trigonal Co2Ni (P-3m1) / r²SCAN / magnetic moment 1.41 μB/atom
In, film with its surfaces parallel to the (001) planes, about 13 Å thick, with Ti for the outermost In / GGA-PBE / magnetic moment 0.38 μB/atom